Simulation summary

formula & symmetry & method & result \\
\hline
Ta2VB4 & Immm, No. 71 & DFT-r2SCAN & quadrupole coupling size (V) 3.78 MHz; highest NQR line (V) 0.777 MHz \\
LiSrBO3 & P21/c, No. 14 & DFT-r2SCAN & quadrupole coupling size (Sr) 41.5 MHz; highest NQR line (Sr) 6.91 MHz; field gradient Vzz (B) 2.67 ×10²¹ V/m²; field gradient's asymmetry (B) 0.08; quadrupole coupling size (B) 2.62 MHz; highest NQR line (B) 1.31 MHz \\
Cs2Th(BO3)2 & R-3m, No. 166 & DFT-r2SCAN & quadrupole coupling size (Th) 911 MHz; highest NQR line (Th) 273 MHz; field gradient Vzz (B) 2.65 ×10²¹ V/m²; field gradient's asymmetry (B) 0.00; quadrupole coupling size (B) 2.60 MHz; highest NQR line (B) 1.30 MHz \\
Cs2RbNpBr6 & P21/c, No. 14 & r2SCAN+U & quadrupole coupling size (Rb) 2.76 MHz; highest NQR line (Rb) 1.43 MHz \\